| Formula | Space group | Case | Theory | Remark | Result | experiment |
|---|---|---|---|---|---|---|
| monoclinic germanium ditelluride (001) surface | C2/c | 20.1 Å film | HSE12s | - | calculated band gap 0.77 eV | GeTe2 (phase not stated): optical gap 0.84 eV (film, annealed at 80 °C, partly crystallised, Tauc plot) |
| tetragonal Zr₈Si | I4/mmm | - | mBEEF | doubtful: it includes the strain energy of another functional's geometry | formation energy -0.14 eV/atom | - |
| orthorhombic GeSi₇C₇Sn | Pmm2 | neutral point defect Fᵢ, 32-atom cell | BLYP | - | density of states within about 0.4 eV of the Fermi level 0.053 states/eV per atom | - |
| CaLa2Ru | C2/m | (100) surface, 18.8 Å film | PET-MAD-S 1.6 (machine-learned potential) | - | surface energy 0.44 J/m2 | - |
| Cs2SnHgBr6 | Fm-3m | - | r2SCAN | - | calculated gap between filled and empty levels 0.000 eV | - |
| trigonal SrBa₂S₃ (101̄0) surface | P3̄m1 | 7.6 Å film | HSEsol | - | calculated smallest direct gap 3.171 eV | - |
| tetragonal CuHf₃ | P4/mmm | point defect Mo_Hf (13-fold site), 1 in 24 | r2SCAN | - | lattice constant a 3.129 Å; lattice constant c 7.854 Å; mean distance from the doped site to its 13 nearest neighbours 3.010 Å; change in volume per atom -1.110 % | - |
| monoclinic Y₆Si₂PTe₃ | C2/m | neutral point defect Cᵢ, 36-atom cell | HSE06 | - | density of states within about 0.4 eV of the Fermi level 0.167 states/eV per atom | - |